W-site-doped 2H-WS2 (P63/mmc) with an atomic ratio Tc/(W + Tc) of 4.17% (7.7×10²⁰ cm⁻³), bulk layered crystal, periodic neutral dopants, undoped r2SCAN+rVV10 lattice, site symmetry mm2, no SOC / LAK on r²SCAN+rVV10 geometries (remark: not checked against measurements; another form is close in energy, and other methods may prefer it) / lowest maj.-spin Tc d-level centroid in the CB, E − E_VBM: 1.35 eV / onset of the lowest majority-spin Tc d-derived states in the conduction band above the VBM: 1.21 eV / top of the lowest spin-majority Tc d-derived band in the CB, measured from the VBM: 1.48 eV / electron occupancy of the lowest spin-up (majority) Tc d level in the conduction band: 0.0 % / Tc contribution to the lowest Tc d level in the conduction band, majority-spin channel: 30 %
W-site-doped 2H-WSe2 (P63/mmc) with an atomic ratio Tc/(W + Tc) of 4.17% (6.7×10²⁰ cm⁻³), bulk layered crystal, periodic neutral dopants, undoped r2SCAN+rVV10 lattice, site symmetry mm2, no SOC / TASK on r²SCAN+rVV10 geometries (remark: not checked against measurements; another form is close in energy, and other methods may prefer it) / lowest maj.-spin Tc d-level centroid in the CB, E − E_VBM: 1.49 eV / onset of the lowest majority-spin Tc d-derived states in the conduction band above the VBM: 1.38 eV / top of the lowest spin-majority Tc d-derived band in the CB, measured from the VBM: 1.60 eV / electron occupancy of the lowest spin-up (majority) Tc d level in the conduction band: 0.0 % / Tc contribution to the lowest Tc d level in the conduction band, majority-spin channel: 29 %